* Ga3Zn4CaSr2 (#115): r2SCAN absorption of a small sphere in water (400 to 700 nm) 15 μm²/μm³, absorption of a small sphere in water (700 to 1350 nm) 6.9 μm²/μm³
* In2Au2Sr (#129): r2SCAN resistivity times mean free path along worst axis 32.4 ×10⁻¹⁶ Ω m²
* CdGeN2 (#122): r2SCAN shear modulus 74.0 GPa, Young's modulus 193 GPa, Poisson ratio 0.30, density 6.78 g/cm³, hydrostatic bulk modulus 162 GPa, universal anisotropy index 1.3
* EuZnAsH (P3m1): r2SCAN electron density of states mass 0.39 m_e, effective density of conduction states at 300 K 6e+18 per cm³, distance to the next conduction band of its spin 1.82 eV, distance to the conduction bottom of the other spin 0.03 eV, hole mass 0.93 m_e, hole density of states mass 0.52 m_e